{"compound": "WSbI", "space_group": "P63mc", "system": "(10-10) surface", "method": "r2SCAN+rVV10", "surface energy per unit area [J m-2]": 0.32}
{"compound": "Tl₄Si₂Te₅Se", "space_group": "P1̄", "method": "r2SCAN+rVV10", "lattice contribution to the thermal conductivity along a at 300 K (Boltzmann transport, r2SCAN functional) [W/(m·K)]": 0.28, "κ_L along b at 300 K (r2SCAN, phonon BTE) [W/(m·K)]": 0.22, "phonon thermal conductivity along the c axis at 300 K from r2SCAN Boltzmann transport calculations [W/(m·K)]": 0.25, "phonon mean free path at 50% cumulative lattice thermal conductivity at 300 K (BTE, r2SCAN) [nm]": 14.9, "mean κ_lat at 300 K with no phonon–isotope scattering (r2SCAN phonon BTE) [W/(m·K)]": 0.26, "Γ_4ph/Γ_total of heat-carrying phonons at 300 K (r2SCAN, BTE) [%]": 23.0}
{"compound": "Ir₂Ba₂LiKO₉", "space_group": "P6₃/mmc", "method": "DFT-r2SCAN", "formation energy [eV per atom]": -1.71}
{"compound": "AgTe₃(022̄1) surface", "space_group": "R3̄m", "method": "DFT-r2SCAN", "electron work function [eV]": 4.91}
{"compound": "AlIn₃GeSiAs₄", "space_group": "Cm", "method": "DD-r2SCANH with spin-orbit coupling", "DD-r2SCANH minimum direct gap minus fundamental gap [eV]": 0.00}
{"compound": "NbTeSe(010) surface", "space_group": "Imm2", "method": "DFT-PBEsol", "surface energy per unit area [J m-2]": 0.03}
{"compound": "Zn4Si", "space_group": "R-3m", "method": "DFT-r2SCAN", "volume [Å³ per atom]": 14.6}
{"compound": "ZnBe4O5", "space_group": "P21", "method": "DFT-r2SCAN", "bulk elastic modulus [GPa]": 206}
{"compound": "SnTi₆Pb₂Sr₃O₁₈", "space_group": "Amm2", "method": "HSEsol", "volume [Å³ per atom]": 12.0}
{"compound": "CTe2", "space_group": "Cmce", "system": "(011) surface", "method": "r2SCAN+rVV10", "surface energy per unit area [J m-2]": 0.17}
{"compound": "VLi₆Se₄Br₃", "space_group": "R3", "method": "DFT-r2SCAN", "formation energy [eV per atom]": -1.36}
{"compound": "AgSr₂N", "space_group": "Cmcm", "method": "DFT-r2SCAN", "net spin moment [μ_B/atom]": 0.00}
{"compound": "Cs4AgCl3", "space_group": "Pm-3m", "system": "temperature: 600, bands: hse06, doping: 21", "method": "Boltzmann transport with scattering in proportion to the density of states (r2SCAN's bands fitted to HSE06's, with spin-orbit coupling)", "S (n-type, 10²¹ cm⁻³, 600 K, 1/τ ∝ DOS) [μV K⁻¹]": -119}
{"compound": "MnTiGeO5", "space_group": "P-1", "system": "(011) surface", "method": "r2SCAN+U", "surface energy per unit area [J m-2]": 1.02}
{"compound": "SrMnC₂O₆", "space_group": "R3̄", "method": "HSE06, on the structure from r2SCAN+U, of the electrons alone, at long wavelengths", "refractive index anisotropy (Δn)": 0.186, "index of refraction (n)": 1.654}
{"compound": "Nb₆C₅H", "space_group": "C2/m", "method": "isotropic Eliashberg theory in r2SCAN", "superconducting critical temperature T_c from the isotropic Eliashberg equations [K]": 9.9}
{"compound": "Sn₂InPtIr₂", "space_group": "Amm2", "method": "DFT-r2SCAN", "bulk elastic modulus [GPa]": 163}
{"compound": "Sn₇Sb₂Te₂", "space_group": "R3̄m", "method": "DFT-PBEsol", "volume [Å³ per atom]": 29.2}
{"compound": "Co₄Ge₃Sb₆Se₃", "space_group": "R3̄", "method": "DFT-r2SCAN", "net spin moment [μ_B/atom]": 0.00}
{"compound": "AuKS", "space_group": "C2/m", "method": "r2SCAN+rVV10", "rigidity modulus [GPa]": 6, "Young's modulus E [GPa]": 16}
{"compound": "ReTi₂Zr₆(312̄) surface", "space_group": "C2/m", "method": "DFT-r2SCAN", "electron work function [eV]": 3.37}
{"compound": "ZrScB₂N", "space_group": "R3m", "method": "DFT-r2SCAN", "bulk elastic modulus [GPa]": 222}
{"compound": "ReW", "space_group": "P4/nmm", "method": "DFT-PBEsol", "formation energy [eV per atom]": 0.13}
{"compound": "WScB₄(010) surface", "space_group": "Pbam", "method": "DFT-r2SCAN", "surface energy per unit area [J m-2]": 2.91}